Simulation summary

Q: What does PBEsol ΔSCF on r²SCAN+rVV10 geometries give for a C atom (bonded to 2 H, C and Al, and to Mo of the surface; one of 3 alike) of intact adsorbed AlEt3 on adsorbate-free Mo (110) facet (θ = 0.89 nm⁻²) (remark: not checked against measurements; at best metastable, as a reacted form is lower)?
A: The core-level C 1s binding-energy shift (relative to C bonded to 2 H, C and Al in gaseous AlEt3, after adding the adsorbate-free surface's work function) is -1.06 eV.

Task: estimate the r²SCAN ΔSCF on r²SCAN+rVV10 geometries result for a C atom (in C7H9Ru; bonded to H, 2 C and Ru; one of 4 alike) of the adsorbed product of the step O-H* + Ru(EtCp)(dmpd) → O-Ru(EtCp)* + Hdmpd (dmpd = 2,4-dimethylpentadienyl) on HfO2(-111) (monoclinic, hydroxylated, 2.3 terminal OH nm⁻² + 2.3 bridging OH nm⁻²) (θ = 0.76 nm⁻²) (remark: not checked against measurements; the product may have lower forms).
Answer: core-level C 1s binding-energy shift (relative to C bonded to H, 2 C and Ru in gaseous Ru(EtCp)(dmpd), 1.42, 1.43 and 2.20 Å from its heavy neighbours) 0.08 eV, initial-state part of the C 1s shift (relative to C bonded to H, 2 C and Ru in gaseous Ru(EtCp)(dmpd), 1.42, 1.43 and 2.20 Å from its heavy neighbours) 0.89 eV and final-state (screening) part of the C 1s shift (relative to C bonded to H, 2 C and Ru in gaseous Ru(EtCp)(dmpd), 1.42, 1.43 and 2.20 Å from its heavy neighbours) -0.81 eV

Q: What does HSE06 ΔSCF on r²SCAN+rVV10 geometries give for a C atom (in a molecule with no bond to the surface; bonded to 2 H and 2 C; C-C 1.53 Å) of intact adsorbed BuPO3H2 on low-cristobalite SiO2 (101) facet terminated by single silanols at 4.9/nm² (θ = 0.61 nm⁻²) (remark: not checked against measurements)?
A: The core-level C 1s binding-energy shift (relative to C bonded to 2 H and 2 C in gaseous BuPO3H2, 1.52 and 1.53 Å from its heavy neighbours) is -0.10 eV.

Q: What does RPBE ΔSCF on r²SCAN+rVV10 geometries give for a C atom (bonded to H and 2 C, and to Ru of the surface; one of 5 alike) of intact adsorbed benzaldehyde on adsorbate-free Ru (0001) facet (θ = 0.99 nm⁻²) (remark: not checked against measurements)?
A: The core-level C 1s binding-energy shift (relative to C bonded to H and 2 C in gaseous benzaldehyde, 1.39 and 1.39 Å from its heavy neighbours, after adding the adsorbate-free surface's work function) is -1.49 eV.